Simulation summary

At the r2SCAN+U+rVV10 level, CoSnWO6 in P-1 shows a crystal density of 7.50 g/cc and an E_hull (compound itself excluded from the hull) of 12 meV/atom.
According to r2SCAN+U, Fe2GaCrO6 in Cm has a crystal density of 5.05 g/cc.
At the r2SCAN+U+rVV10 level, MnFe3In4O12 in Pmmn shows a crystal density of 6.21 g/cc and an E_hull (compound itself excluded from the hull) of 6 meV/atom.
According to r2SCAN meta-GGA, Sr2CuNiCoFeN4 in P-1 has a crystal density of 5.71 g/cc, an E_hull (compound itself excluded from the hull) of -4 meV/atom, a cohesive energy of 4.52 eV/atom and an electronic DOS g(EF) of 0.24 per eV per atom.
At the r2SCAN+rVV10 level, Hg2In2Se3 in R-3m shows a crystal density of 8.28 g/cc, an E_hull (compound itself excluded from the hull) of 26 meV/atom, a cohesive energy of 2.56 eV/atom and an electronic DOS g(EF) of 0.25 per eV per atom.
According to r2SCAN+rVV10, V2AsSe in P-6m2 has a crystal density of 6.13 g/cc, an E_hull (compound itself excluded from the hull) of 65 meV/atom and a cohesive energy of 4.71 eV/atom.
At the r2SCAN+rVV10 level, YIF8 in P-1 shows a crystal density of 4.41 g/cc, an E_hull (compound itself excluded from the hull) of 30 meV/atom and a cohesive energy of 4.11 eV/atom.
According to r2SCAN+rVV10, Cr2SnSe5 in C2/m has a crystal density of 5.82 g/cc, an E_hull (compound itself excluded from the hull) of 17 meV/atom, a cohesive energy of 3.73 eV/atom and an electronic DOS g(EF) of 0.02 per eV per atom.
According to r2SCAN meta-GGA, Ni5H4 in R-3m has a crystal density of 8.19 g/cc, an E_hull (compound itself excluded from the hull) of 21 meV/atom, a cohesive energy of 3.61 eV/atom and an electronic DOS g(EF) of 0.49 per eV per atom.
According to r2SCAN+rVV10, Ni2Sb2Se5 in P-3m1 has a crystal density of 6.35 g/cc, an E_hull (compound itself excluded from the hull) of 80 meV/atom, a cohesive energy of 3.47 eV/atom and an electronic DOS g(EF) of 0.03 per eV per atom.
At the r2SCAN meta-GGA level, AgSc(TeO3)2 in P-3 shows a crystal density of 4.75 g/cc and a cohesive energy of 4.41 eV/atom.
According to r2SCAN meta-GGA, Ag2SeO4 in Pnma has a crystal density of 5.93 g/cc, an E_hull (compound itself excluded from the hull) of 20 meV/atom and a cohesive energy of 3.32 eV/atom.
At the r2SCAN meta-GGA level, WPt in Pmma shows a crystal density of 20.63 g/cc, an E_hull (compound itself excluded from the hull) of 18 meV/atom, a cohesive energy of 7.07 eV/atom and an electronic DOS g(EF) of 0.60 per eV per atom.
At the r2SCAN meta-GGA level, CoGaAl2 in Cm shows a crystal density of 5.29 g/cc, an E_hull (compound itself excluded from the hull) of 20 meV/atom, a cohesive energy of 3.99 eV/atom and an electronic DOS g(EF) of 0.27 per eV per atom.
At the r2SCAN meta-GGA level, Au2GeMoO6 in C2221 shows a crystal density of 7.84 g/cc, an E_hull (compound itself excluded from the hull) of 110 meV/atom, a cohesive energy of 4.63 eV/atom and an electronic DOS g(EF) of 0.05 per eV per atom.
According to r2SCAN+rVV10, As2S5 in Fdd2 has a crystal density of 2.67 g/cc, an E_hull (compound itself excluded from the hull) of 65 meV/atom and a cohesive energy of 3.13 eV/atom.